Computed values

CaPd2Si2 (I4/mmm), (100) surface, 6.2 Å film by GGA-PBEsol → mean distance to the nearest neighbour 2.515 Å, distance between the film's outermost nuclei 4.324 Å, shortest distance between two atoms 2.338 Å
AlGaSb2 (C222) by SevenNet-0 (machine-learned potential) → volume 24.0 Å³ per atom
GaAlP2 (P3m1), (11-20) surface, 7.8 Å film by LDA (remark: doubtful: it includes the strain energy of another functional's geometry) → surface energy 0.94 J/m²
Cu (Fm-3m), (110) surface, 19.3 Å film by GGA-PBEsol → work function 4.39 eV [expt.: work function = 4.48 eV (fcc, single crystal, (110) face, photoemission)]